Computed values

Calculations on Bi2Ba9AsO3 (space group P-3m1) with SCAN+rVV10 yield a density of electronic states g(E) within roughly 0.4 eV on either side of the Fermi level of 0.529 states/eV per atom.
Calculations on Ni5CoFe2 (space group Pbam) with DFT (r2SCAN) yield a density of electronic states g(E) within roughly 0.4 eV on either side of the Fermi level of 0.536 states/eV per atom, a spin polarization near E_F of -49.60 % and a highest spin moment of any atom of 3.133 μ_B.